formula	symmetry	case	method	DOS within ~0.2 eV of EF [states/eV per atom]
orthorhombic CaLaNiCu (110) surface	#38	slab thickness = 5.7 Å	DFT (LDA)	0.814